We ran r2SCAN meta-GGA on Y4AlSi4 in C2/m and found that its reflectance (450 nm) is 47 %, its reflectance (550 nm) is 48 %, its reflectance (633 nm) is 48 % and its reflectance (650 nm) is 48 %.
We ran r2SCAN meta-GGA on ScPd3Ga3 in R-3 and found that its colour CIELAB (L*) is 81, its colour CIELAB (a*) is 2, its colour CIELAB (b*) is 3 and its colour CIELAB (C*) is 3.
When Co3Sn5Sb in P2/m is calculated with r2SCAN meta-GGA, the volume is 21.4 Å³ per atom.
We ran r2SCAN meta-GGA on MgCoNiGa in F-43m and found that its bulk modulus is 127 GPa.
We ran r2SCAN+rVV10 on CuHg2GaSe4 in I-4 and found that its mean Bader basin volume (Cu) is 15.2 Å³, its mean Bader basin volume (Hg) is 26.4 Å³, its mean Bader basin volume (Ga) is 14.9 Å³ and its mean Bader basin volume (Se) is 29.2 Å³.
We ran r2SCAN+rVV10 on Tl2AgSn3S8 in R3m and found that its resistivity times mean free path along worst axis is 179 ×10⁻¹⁶ Ω m² and its spin polarisation of current is -100 %.
We ran r2SCAN meta-GGA on MgGa in I41/a and found that its formation energy is -0.17 eV per atom. Measurements on it find a formation enthalpy of -21.07 kJ/mol (derived from measured fusion and liquid mixing enthalpies, fusion and mixing calorimetry).
When Bi2InO4Br in P4/mmm is calculated with r2SCAN with spin–orbit coupling, the r2SCAN gap with the coupling is 1.75 eV.
When Y(SH)3 in P63/m is calculated with r2SCAN shifted to the HSE06 gap, the refractive index at 589 nm (across c) is 2.23 and the refractive index at 589 nm (along c) is 2.24.
We ran r2SCAN meta-GGA on molybdenum disilicide in Pnma and found that its plasma frequency is 1.48 eV, its rms Fermi velocity is 4.06 ×10⁵ m/s, its resistivity times mean free path is 95.7 ×10⁻¹⁶ Ω m², its lowest plasma frequency is 1.37 eV, its highest plasma frequency is 1.66 eV and its resistivity times mean free path along best axis is 84.3 ×10⁻¹⁶ Ω m².
When BaZnOTe in P63mc is calculated with r2SCAN+rVV10, the bulk modulus is 50 GPa.
When W4Cr5 in I4/mmm is calculated with r2SCAN meta-GGA, the resistivity times mean free path along worst axis is 24.2 ×10⁻¹⁶ Ω m².
When NaCoNp2O8 in Cmmm is calculated with HSE06 hybrid DFT, the calculated band gap is 2.31 eV.
We ran r2SCAN meta-GGA on PdPtS2 in Pmna and found that its formation energy is -0.50 eV per atom.
When VMnCAs in P-3m1 is calculated with r2SCAN meta-GGA, the log moment slope with log volume is 1.86 and the hydrostatic bulk modulus is 154 GPa.
We ran r2SCAN meta-GGA on Ba3Bi2PaO9 in P-3m1 and found that its nearest neighbours (Pa–O) is 2.15 Å, its nearest neighbours (Bi–O) is 2.22 Å and its nearest neighbours (Ba–O) is 3.02 Å.
We ran r2SCAN+rVV10 on PdSn6Bi2 in P-62m and found that its electrons per atom (filled shells, Pd 4d) is 9.3, its band centre from the Fermi level (filled shells, Pd 4d) is -3.84 eV, its electrons per atom (filled shells, Sn 5s) is 1.7, its band centre from the Fermi level (filled shells, Sn 5s) is -6.60 eV, its electrons per atom (filled shells, Sn 5p) is 2.3 and its band centre from the Fermi level (filled shells, Sn 5p) is -3.28 eV.
When RbZn2(BO3)Cl2 in R32 is calculated with r2SCAN meta-GGA, the energy above hull is 0.0 meV/atom, the cohesive energy is 4.38 eV/atom and the density is 2.94 g/cm³.
We ran r2SCAN+rVV10 shifted to the HSE06 gap on BaHgGa2Cl8 in R-3 and found that its onset of direct absorption at 1 per μm is 3.66 eV, its calculated onset above band gap is 0.26 eV, its onset of direct absorption at 10 per μm is 5.71 eV, its direct absorption at 589 nm is 0.00 per μm and its efficiency of an ideal solar cell 0.5 μm thick by direct absorption is 0.5 %.
When Na2NpI6 in R-3 is calculated with r2SCAN+rVV10, the field gradient Vzz (Na) is 0.042 ×10²¹ V/m², the field gradient's asymmetry (Na) is 0.00, the quadrupole coupling size (Na) is 0.107 MHz, the highest NQR line (Na) is 0.053 MHz, the field gradient Vzz (I) is 13.4 ×10²¹ V/m² and the field gradient's asymmetry (I) is 0.06.
When Cs2KNiF6 in I4/mmm is calculated with r2SCAN+U, the electrons per atom (filled shells, F 2p) is 5.7 and the band centre from the valence band top (filled shells, F 2p) is -2.34 eV.
When PuO2Cl2 in Pnma is calculated with r2SCAN meta-GGA, the electron density of states mass is 20 m_e, the effective density of conduction states at 300 K is 2.2e+21 per cm³, the distance to the next conduction band of its spin is 0.00 eV, the distance to the conduction bottom of the other spin is 0.26 eV, the hole mass is 5.0 m_e and the hole density of states mass is 4.3 m_e.
We ran HSE06 hybrid DFT on Bi2MgPdO6 in P21/c and found that its calculated least direct gap is 2.21 eV, its calculated band gap with spin-orbit coupling is 2.06 eV and its calculated least direct gap with spin-orbit coupling is 2.14 eV.
We ran r2SCAN meta-GGA on NbFeNiAl in F-43m (remark: metallic, and in good metals electrons carry most of the heat) and found that its bulk over shear modulus is 1.98, its longitudinal sound speed is 6.59 km/s, its transverse sound speed is 3.62 km/s, its mean sound speed is 4.03 km/s, its Debye temperature is 507 K and its minimum lattice thermal conductivity is 1.4 W/(m K).
We ran r2SCAN meta-GGA on Y2In2Al in P4/mbm and found that its resistivity times mean free path along worst axis is 22.0 ×10⁻¹⁶ Ω m².
We ran r2SCAN meta-GGA on Na3BiPu2S6 in C2/m and found that its mean Bader basin volume (Na) is 9.6 Å³, its mean Bader basin volume (Bi) is 21.8 Å³, its mean Bader basin volume (Pu) is 20.6 Å³ and its mean Bader basin volume (S) is 32.6 Å³.
When Li3TiPt4 in I4/mmm is calculated with r2SCAN meta-GGA, the reflectance (450 nm) is 59 %, the reflectance (550 nm) is 61 %, the reflectance (633 nm) is 69 % and the reflectance (650 nm) is 70 %.
We ran r2SCAN meta-GGA on La2CF in R3m and found that its electrons per atom (filled shells, F 2p) is 5.6 and its band centre from the Fermi level (filled shells, F 2p) is -7.44 eV.
When Pt8Cu2Sb in C2/m is calculated with r2SCAN meta-GGA, the interband ε2 (0.5 eV) is 120, the interband ε2 (0.75 eV) is 87, the interband ε2 (1 eV) is 63, the interband ε2 (1.25 eV) is 47, the interband ε2 (1.5 eV) is 38 and the interband ε2 (2 eV) is 25.
When RhSe2 in Pnnm is calculated with r2SCAN meta-GGA, the formation energy is -0.45 eV per atom.
When LaZn2Si2 in P4/mmm is calculated with r2SCAN meta-GGA, the width of hyperbolic range is 0.00 eV and the mean interband ε2 from 800 to 2500 nm is 30.
When Zr2FeIn in P4/mmm is calculated with r2SCAN meta-GGA, the nearest neighbours (Zr–Fe) is 2.79 Å and the nearest neighbours (Zr–In) is 3.11 Å.